PtAu3Bi2Sn2 (P3m1) was studied in DFT-PBE, where its density equals 12.18 g/cm³, its mean distance to the nearest neighbour equals 2.841 Å, its lattice constant a equals 4.467 Å, its lattice constant c equals 11.37 Å, its mean distance from Pt to its 8 nearest neighbours equals 2.853 Å and its mean distance from Au to its 8 nearest neighbours equals 2.943 Å.
Within DFT (r2SCAN), BaPb6Sr (Fm-3m, No. 225) is found to have a density of 9.425 g/cm³, a mean distance to the nearest neighbour of 3.576 Å, a lattice constant a of 10.11 Å, a mean distance from Sr to its 12 nearest neighbours of 3.576 Å and a mean distance from Ba to its 12 nearest neighbours of 3.576 Å.
PbSn (Cm, No. 8) was studied in DFT-PBEsol, where its density equals 7.108 g/cm³, its mean distance to the nearest neighbour equals 2.887 Å, its lattice constant a equals 15.76 Å, its lattice constant b equals 4.744 Å, its lattice constant c equals 8.266 Å and its β of the conventional cell equals 99.81 °.
Within DFT-PBEsol, LuYO3 (P2/m) is found to have a density of 8.021 g/cm³, a mean distance to the nearest neighbour of 2.225 Å, a lattice constant a of 5.751 Å, a lattice constant b of 3.602 Å, a lattice constant c of 6.234 Å and a β of the conventional cell of 90.06 °.
Within DFT-PBE, Al6PSb5 (Cm, No. 8) is found to have a density of 3.901 g/cm³, a mean distance to the nearest neighbour of 2.567 Å, a lattice constant a of 7.473 Å, a lattice constant b of 12.95 Å, a lattice constant c of 7.473 Å and a β of the conventional cell of 109.4 °.
Within DFT (r2SCAN), Al2BGa3In2P8 (Pm, No. 6) is found to have a density of 3.823 g/cm³, a mean distance to the nearest neighbour of 2.297 Å, a lattice constant a of 7.699 Å, a lattice constant b of 3.845 Å, a lattice constant c of 11.67 Å and a β of the conventional cell of 109.2 °.
Au2Cl3I3Rb2 (P1, No. 1) was studied in DFT (r2SCAN), where its density equals 4.835 g/cm³, its mean distance to the nearest neighbour equals 2.632 Å, its lattice constant a equals 7.519 Å, its lattice constant b equals 7.563 Å, its lattice constant c equals 8.324 Å and its mean distance from I to its nearest neighbour equals 2.668 Å.
As3NbPTa3 (C2, No. 5) was studied in DFT-PBE, where its density equals 10.75 g/cm³, its mean distance to the nearest neighbour equals 2.585 Å, its lattice constant a equals 4.862 Å, its lattice constant b equals 11.66 Å, its lattice constant c equals 4.857 Å and its β of the conventional cell equals 90.13 °.
Ir3Ni (Pm-3m, No. 221) was studied in DFT-PBEsol, where its density equals 19.75 g/cm³, its mean distance to the nearest neighbour equals 2.663 Å, its lattice constant a equals 3.766 Å, its mean distance from Ir to its 12 nearest neighbours equals 2.663 Å and its mean distance from Ni to its 12 nearest neighbours equals 2.663 Å.
Ba2Pd4P2SbAs (I4mm) was studied in DFT-PBE, where its density equals 6.956 g/cm³, its mean distance to the nearest neighbour equals 2.688 Å, its lattice constant a equals 6.212 Å, its lattice constant c equals 11.87 Å, its mean distance from As to its 5 nearest neighbours equals 2.611 Å and its mean distance from Sb to its 5 nearest neighbours equals 2.731 Å.
Within DFT-PBEsol, Fe3Ni (Fm-3m, No. 225) is found to have a density of 8.464 g/cm³, a mean distance to the nearest neighbour of 2.434 Å, a lattice constant a of 5.620 Å, a mean distance from Fe to its 8 nearest neighbours of 2.434 Å and a mean distance from Ni to its 8 nearest neighbours of 2.434 Å.
Within DFT-PBEsol, PS2Sb2 (C2/m, No. 12) is found to have a density of 5.053 g/cm³, a mean distance to the nearest neighbour of 2.436 Å, a lattice constant a of 10.40 Å, a lattice constant b of 3.895 Å, a lattice constant c of 12.02 Å and a β of the conventional cell of 114.0 °.
AgAl2CuS4 (I-4, No. 82) was studied in DFT-PBE, where its density equals 3.644 g/cm³, its mean distance to the nearest neighbour equals 2.319 Å, its lattice constant a equals 5.518 Å, its lattice constant c equals 10.59 Å, its mean distance from Cu to its 4 nearest neighbours equals 2.352 Å and its mean distance from Ag to its 4 nearest neighbours equals 2.532 Å.
Within DFT (r2SCAN), Ba4Y2ScInSe10 (Cm) is found to have a density of 5.176 g/cm³, a mean distance to the nearest neighbour of 2.825 Å, a lattice constant a of 18.22 Å, a lattice constant b of 4.326 Å, a lattice constant c of 13.65 Å and a β of the conventional cell of 91.23 °.
Within DFT-PBE, AlGa3In4O12 (R3, No. 146) is found to have a density of 6.431 g/cm³, a mean distance to the nearest neighbour of 2.024 Å, a lattice constant a of 5.317 Å, a lattice constant c of 28.07 Å, a mean distance from Al to its 6 nearest neighbours of 1.975 Å and a mean distance from Ga to its 6 nearest neighbours of 2.054 Å.
Cu4BiP3S4 (Pm) was studied in DFT-PBEsol, where its density equals 5.100 g/cm³, its mean distance to the nearest neighbour equals 2.216 Å, its lattice constant a equals 5.230 Å, its lattice constant b equals 3.758 Å, its lattice constant c equals 11.33 Å and its β of the conventional cell equals 90.35 °.
Within DFT-PBEsol, Cs2MnH3F3 (Fmm2) is found to have a density of 3.715 g/cm³, a mean distance to the nearest neighbour of 1.989 Å, a lattice constant a of 8.436 Å, a lattice constant b of 9.120 Å, a lattice constant c of 8.850 Å and a mean distance from F to its nearest neighbour of 1.855 Å.
Ag3Pd (Pm-3m, No. 221) was studied in DFT-PBE, where its density equals 10.44 g/cm³, its mean distance to the nearest neighbour equals 2.892 Å, its lattice constant a equals 4.090 Å, its mean distance from Ag to its 12 nearest neighbours equals 2.892 Å and its mean distance from Pd to its 12 nearest neighbours equals 2.892 Å.
Within DFT (r2SCAN), Nb2Mo2Se5S (Pm) is found to have a density of 6.776 g/cm³, a mean distance to the nearest neighbour of 2.524 Å, a lattice constant a of 6.624 Å, a lattice constant b of 3.378 Å, a lattice constant c of 9.172 Å and a β of the conventional cell of 106.1 °.
Within DFT-PBEsol, CoIrNiSi6 (Imm2, No. 44) is found to have a density of 6.490 g/cm³, a mean distance to the nearest neighbour of 2.327 Å, a lattice constant a of 3.833 Å, a lattice constant b of 5.535 Å, a lattice constant c of 11.54 Å and a mean distance from Co to its 8 nearest neighbours of 2.313 Å.
Ba2SrPbF4Cl2I2 (Pm) was studied in DFT-PBEsol, where its density equals 5.502 g/cm³, its mean distance to the nearest neighbour equals 2.758 Å, its lattice constant a equals 8.100 Å, its lattice constant b equals 4.249 Å, its lattice constant c equals 8.507 Å and its β of the conventional cell equals 90.12 °.
HfZr5CN5 (Cm) was studied in DFT (r2SCAN), where its density equals 8.167 g/cm³, its mean distance to the nearest neighbour equals 2.279 Å, its lattice constant a equals 14.16 Å, its lattice constant b equals 3.252 Å, its lattice constant c equals 6.502 Å and its β of the conventional cell equals 103.3 °.
Ba3CdFe2O6 (C2/m, No. 12) was studied in DFT-PBE, where its density equals 6.188 g/cm³, its mean distance to the nearest neighbour equals 2.179 Å, its lattice constant a equals 9.592 Å, its lattice constant b equals 5.877 Å, its lattice constant c equals 7.001 Å and its β of the conventional cell equals 95.38 °.
HfOS7Ti3 (Amm2, No. 38) was studied in DFT-PBE, where its density equals 3.973 g/cm³, its mean distance to the nearest neighbour equals 2.264 Å, its lattice constant a equals 6.869 Å, its lattice constant b equals 8.332 Å, its lattice constant c equals 8.216 Å and its mean distance from O to its 3 nearest neighbours equals 2.006 Å.